First-principles data

Within AM05, Ga3B5N4As4 in Cm (remark: doubtful) is found to have an average DOS within approximately ±0.4 eV of the Fermi level of 0.130 states/eV per atom.
Within r²SCAN, LaY2ScP4 in P2/m is found to have a unit-cell parameter a of 6.977 Å, a lattice parameter b of 4.038 Å and a lattice parameter c of 6.988 Å.
ordered RbNa0.5Li0.5Te in P-4m2 was studied in HSE, where its volume per atom equals 35.3 Å³/atom.
The (100) surface of MgAgCu2 in I-4m2 (7.7 Å film) was studied in MACE-MPA-0 (machine-learned potential), where its γ_surf equals 0.99 J/m^2.
A 2D sheet of At in Cmce (N = 3 layers) was studied in HSE06+D3, where its energy of cleavage equals 0.16 J/m^2.
Within GGA-PBEsol, Au at the Ir position in IrCoPt in I4mm (1 of 18 replaced) is found to have an energy of substitution of 0.55 eV.
V3W in Cmcm was studied in v2-sregTM, where its average DOS within approximately ±0.2 eV of the Fermi level equals 1.324 states/eV per atom.
The (001) surface of Ba3Sr in Cmcm (3.4 Å film) was studied in GGA-PBEsol, where its calculated band gap equals 0.00 eV.
Within MACE-MPA-0 (machine-learned potential), CaLa2O2 in I4/mmm (remark: doubtful: it relaxed to a cell whose proportions differ from the given one's by over 8%) is found to have a volume per atom of 28.9 Å³/atom.
Within GGA-PBEsol, Ti16Cu2Ag9 in Fmm2 (dopant pair: middle) is found to have an average DOS within approximately ±0.4 eV of the Fermi level of 0.853 states/eV per atom and a pair interaction energy (negative = attractive) of -0.111 eV.
TiGeO4 in I-4m2 was studied in r²SCAN, where its calculated minimum direct energy gap equals 3.073 eV.
The (010) surface of CsCuAs in C2/m (6.2 Å film) was studied in HSE (remark: doubtful: this k-mesh is coarse for a metal), where its electron affinity χ equals 2.85 eV.